DFT results

- SiHCl3* dissociation to SiHCl2* + Cl* on the (111) face of Si-terminated CoSi2 carrying 3.4 acetylacetonate per nm², 1.49 nm² cell, acac: acetylacetonate: rev-vdW-DF2 (remark: the layer has a lower arrangement that the search missed; the barrier may be too high, as the path starts above the reactants' lowest state; counts from the reactant's rearranged layer; the top may be too high, as its layer is in a higher form than the reactant's; the barrier may be too low, as DFT didn't follow the whole path) Cl-Si bond length in the transition state (breaking bond) 2.65 Å, magnitude of the imaginary vibrational wavenumber at the saddle point, slab kept rigid 152 cm⁻¹, Bader charge on the adsorbate in the transition state (net) -0.73 e, zero-point vibrational energy correction to the forward reaction barrier -0.07 eV
- SiCl4* dissociation into SiCl3* and Cl* on Si-terminated NiSi2(111) with 15.6 preadsorbed Ni atoms per nm², slab cell with a surface area of 1.15 nm²: rev-vdW-DF2 (remark: DFT didn't follow the whole path) Cl-Si bond length in the transition state (breaking bond) 2.69 Å, magnitude of the imaginary vibrational wavenumber at the saddle point, slab kept rigid 49 cm⁻¹, Bader charge on the adsorbate in the transition state (net) -0.88 e, zero-point vibrational energy correction to the forward reaction barrier -0.04 eV